* Sc2TlC (space group R3m): PBEsol logarithmically averaged phonon energy ħω_log 13.8 meV, London magnetic penetration depth of the defect-free crystal 68 nm, clean-limit coherence length 786 nm, product λ⟨ω²⟩ of EPC constant and mean square phonon frequency 309 meV²
* Li3In (space group Fm-3m): PBEsol logarithmically averaged phonon energy ħω_log 12.2 meV, London magnetic penetration depth of the defect-free crystal 37 nm, clean-limit coherence length 760 nm, Fermi-surface variation of the superconducting energy gap Δ 26 %, product λ⟨ω²⟩ of EPC constant and mean square phonon frequency 252 meV²
* Ra3Sr (space group Pm-3m): PBEsol logarithmically averaged phonon energy ħω_log 3.8 meV, product λ⟨ω²⟩ of EPC constant and mean square phonon frequency 8 meV²
* ScMo2GaB4 (space group P-6m2): PBEsol logarithmically averaged phonon energy ħω_log 28.5 meV, product λ⟨ω²⟩ of EPC constant and mean square phonon frequency 458 meV²
* Mg2PtSi (space group P63/mmc): PBEsol logarithmically averaged phonon energy ħω_log 17.2 meV, product λ⟨ω²⟩ of EPC constant and mean square phonon frequency 150 meV²
* TiAs2S2 (space group R-3m): PBEsol logarithmically averaged phonon energy ħω_log 20.9 meV, product λ⟨ω²⟩ of EPC constant and mean square phonon frequency 189 meV²
* rock-salt LuSe (space group Fm-3m): PBEsol logarithmically averaged phonon energy ħω_log 7.2 meV, London magnetic penetration depth of the defect-free crystal 41 nm, clean-limit coherence length 123 nm, Fermi-surface variation of the superconducting energy gap Δ 69 %, product λ⟨ω²⟩ of EPC constant and mean square phonon frequency 96 meV²
* AcTc2Ru2Ge2 (space group Cmmm): PBEsol logarithmically averaged phonon energy ħω_log 19.4 meV, product λ⟨ω²⟩ of EPC constant and mean square phonon frequency 93 meV²
* Zr2Ga (space group I4/mcm): PBEsol logarithmically averaged phonon energy ħω_log 14.8 meV, London magnetic penetration depth of the defect-free crystal 61 nm, clean-limit coherence length 210 nm, Fermi-surface variation of the superconducting energy gap Δ 48 %, product λ⟨ω²⟩ of EPC constant and mean square phonon frequency 146 meV²
* Re2AlSi2 (space group I4/mmm): PBEsol logarithmically averaged phonon energy ħω_log 19.6 meV, London magnetic penetration depth of the defect-free crystal 54 nm, clean-limit coherence length 423 nm, Fermi-surface variation of the superconducting energy gap Δ 76 %, product λ⟨ω²⟩ of EPC constant and mean square phonon frequency 295 meV²
* MoZnAl2 (space group I4/mmm): r2SCAN logarithmically averaged phonon energy ħω_log 18.1 meV, defect-free London length λ_L with the r2SCAN functional 70 nm, clean-limit coherence length (r2SCAN) 715 nm, electron–phonon coupling constant times mean square phonon energy in r2SCAN 207 meV²
* LiBa2Cd (space group Fm-3m): PBEsol logarithmically averaged phonon energy ħω_log 7.1 meV, London magnetic penetration depth of the defect-free crystal 64 nm, clean-limit coherence length 630 nm, product λ⟨ω²⟩ of EPC constant and mean square phonon frequency 57 meV², clean-limit depairing current density 4 MA/cm²
* Ti2Hg2C (space group P-3m1): PBEsol logarithmically averaged phonon energy ħω_log 19.1 meV, product λ⟨ω²⟩ of EPC constant and mean square phonon frequency 294 meV²
* ReAl4 (space group Im-3m): PBEsol logarithmically averaged phonon energy ħω_log 16.7 meV, London magnetic penetration depth of the defect-free crystal 70 nm, clean-limit coherence length 51 nm, Fermi-surface variation of the superconducting energy gap Δ 23 %, product λ⟨ω²⟩ of EPC constant and mean square phonon frequency 330 meV²
* HfIrSi (space group Pnma): PBEsol logarithmically averaged phonon energy ħω_log 14.9 meV, London magnetic penetration depth of the defect-free crystal 91 nm, clean-limit coherence length 52 nm, Fermi-surface variation of the superconducting energy gap Δ 24 %, product λ⟨ω²⟩ of EPC constant and mean square phonon frequency 296 meV²
* Li2ZnAl (space group F-43m): r2SCAN logarithmically averaged phonon energy ħω_log 23.2 meV, electron–phonon coupling constant times mean square phonon energy in r2SCAN 276 meV²
* ThPd5 (space group P-62m): PBEsol logarithmically averaged phonon energy ħω_log 6.6 meV, product λ⟨ω²⟩ of EPC constant and mean square phonon frequency 27 meV²
* MgCdGa (space group F-43m): PBEsol logarithmically averaged phonon energy ħω_log 12.4 meV, product λ⟨ω²⟩ of EPC constant and mean square phonon frequency 92 meV²
* Sc2InC (space group R-3m): PBEsol logarithmically averaged phonon energy ħω_log 14.2 meV, product λ⟨ω²⟩ of EPC constant and mean square phonon frequency 154 meV²
* Sc2BeZn (space group Fm-3m): PBEsol logarithmically averaged phonon energy ħω_log 21.1 meV, London magnetic penetration depth of the defect-free crystal 54 nm, clean-limit coherence length 1090 nm, product λ⟨ω²⟩ of EPC constant and mean square phonon frequency 327 meV²
* beta″-MgAl3: PBEsol logarithmically averaged phonon energy ħω_log 23.7 meV, London magnetic penetration depth of the defect-free crystal 24 nm, clean-limit coherence length 3014 nm, product λ⟨ω²⟩ of EPC constant and mean square phonon frequency 281 meV²
* TlAs (space group R-3m): PBEsol logarithmically averaged phonon energy ħω_log 5.5 meV, London magnetic penetration depth of the defect-free crystal 43 nm, clean-limit coherence length 184 nm, Fermi-surface variation of the superconducting energy gap Δ 29 %, product λ⟨ω²⟩ of EPC constant and mean square phonon frequency 79 meV²
* Tc2Be (space group I4/mcm): PBEsol logarithmically averaged phonon energy ħω_log 23.6 meV, London magnetic penetration depth of the defect-free crystal 43 nm, clean-limit coherence length 290 nm, Fermi-surface variation of the superconducting energy gap Δ 39 %, product λ⟨ω²⟩ of EPC constant and mean square phonon frequency 373 meV²
* Y2ReRu3 (space group P63/mmc): PBEsol logarithmically averaged phonon energy ħω_log 15.0 meV, London magnetic penetration depth of the defect-free crystal 83 nm, clean-limit coherence length 26 nm, Fermi-surface variation of the superconducting energy gap Δ 59 %, product λ⟨ω²⟩ of EPC constant and mean square phonon frequency 229 meV²
* Zr2TcAg (space group P4/mmm): PBEsol logarithmically averaged phonon energy ħω_log 13.5 meV, London magnetic penetration depth of the defect-free crystal 52 nm, clean-limit coherence length 131 nm, Fermi-surface variation of the superconducting energy gap Δ 40 %, product λ⟨ω²⟩ of EPC constant and mean square phonon frequency 170 meV²
* Zr2RhH2 (space group I4/mmm): PBEsol logarithmically averaged phonon energy ħω_log 13.7 meV, London magnetic penetration depth of the defect-free crystal 59 nm, clean-limit coherence length 81 nm, Fermi-surface variation of the superconducting energy gap Δ 53 %, product λ⟨ω²⟩ of EPC constant and mean square phonon frequency 540 meV²
* LaZn2Al2 (space group I4/mmm): PBEsol logarithmically averaged phonon energy ħω_log 16.3 meV, product λ⟨ω²⟩ of EPC constant and mean square phonon frequency 111 meV²
* TaS (space group P-6m2): PBEsol logarithmically averaged phonon energy ħω_log 16.1 meV, London magnetic penetration depth of the defect-free crystal 38 nm, clean-limit coherence length 68 nm, Fermi-surface variation of the superconducting energy gap Δ 60 %, product λ⟨ω²⟩ of EPC constant and mean square phonon frequency 438 meV²
* MgInBiH (space group P4/nmm): PBEsol logarithmically averaged phonon energy ħω_log 6.3 meV, London magnetic penetration depth of the defect-free crystal 45 nm, clean-limit coherence length 174 nm, Fermi-surface variation of the superconducting energy gap Δ 37 %, product λ⟨ω²⟩ of EPC constant and mean square phonon frequency 314 meV²
* YTe2 (space group P4/nmm): PBEsol logarithmically averaged phonon energy ħω_log 8.9 meV, London magnetic penetration depth of the defect-free crystal 48 nm, clean-limit coherence length 2885 nm, product λ⟨ω²⟩ of EPC constant and mean square phonon frequency 53 meV²
* RhPb2 (space group Fm-3m): PBEsol logarithmically averaged phonon energy ħω_log 9.2 meV, London magnetic penetration depth of the defect-free crystal 42 nm, clean-limit coherence length 1277 nm, product λ⟨ω²⟩ of EPC constant and mean square phonon frequency 56 meV²
* CaPtP (space group I41md): PBEsol logarithmically averaged phonon energy ħω_log 15.5 meV, London magnetic penetration depth of the defect-free crystal 59 nm, clean-limit coherence length 1203 nm, product λ⟨ω²⟩ of EPC constant and mean square phonon frequency 188 meV²